Q: What does DFT (LDA) give for aluminum chloride in R-3c?
A: The formation enthalpy is -1.69 eV per atom.
In the lab, AlCl3 (C2/m) shows a formation enthalpy of -1.825 eV/atom (298.15 K).